Compound; Case; Theory; Remark; ³¹P HFC A_xx (principal value of smallest magnitude) [MHz]; ³¹P A-tensor principal component of second-largest magnitude [MHz]; ³¹P principal hyperfine coupling constant (largest in magnitude) [MHz]
gallium phosphide; substitutional oxygen on the phosphorus site complexed with a gallium vacancy defect, charge 0, spin 1, about C3v symmetry, nucleus: P with 4 Ga at 2.36 to 2.39 Å, 3.93 Å from the atom with the most spin, mean of 6 alike; HSE; the isotropic part lacks core polarization; 5.67; 6.00; 29.5
indium phosphide; phosphorus-on-indium antisite defect complexed with an indium vacancy defect, charge 0, spin 1/2, about Cs symmetry, nucleus: P with 4 In at 2.56 to 2.57 Å, 4.06 Å from the atom with the most spin; HSE; "a lower, rearranged state exists; the isotropic part lacks core polarization"; 15.9; 16.5; 58.7